Calculated properties

crystal; case; functional; remark; result
CC(C)O(a) → CCO(a) + C(a) on the molybdenum (110) surface; -; rev-vdW-DF2; not checked against measurements; energy change of the surface reaction, each species adsorbed on its own -0.70 eV
methylated a-SiO2 (SiOCH model) with 2.8 Si-CH3 and 1.4 OH per nm²; reaction OH* + HCOOH → O2CH* + H2O, 1.45 nm² supercell; ωB97M-V//r2SCAN+rVV10; "not checked against measurements; one patch of a glass that a learned potential made; the slab may have a lower form"; "reaction energy before product desorption, relative to the separated reactants -0.34 eV; ΔE_rxn (separated reactants → separated products) 0.03 eV; by-product desorption energy 0.37 eV"
reaction HCOOH* → HCO* + OH* on Ru(0001) precovered with 1.3 PhEt per nm²; 1.59 nm² cell, PhEt: ethylbenzene; RPBE//rev-vdW-DF2; "not checked against measurements; an adsorbed state may be short-lived"; energy change of the surface reaction, each species adsorbed on its own -0.26 eV
CCH2CH2C* → CCH2CHC* + H* on Ir(211); -; optB88-vdW//rev-vdW-DF2; not checked against measurements; energy change of the surface reaction, each species adsorbed on its own 0.01 eV
CH2CHO* → CHCHO* + H* on W(110); -; r2SCAN+rVV10//rev-vdW-DF2; not checked against measurements; energy change of the surface reaction, each species adsorbed on its own -0.71 eV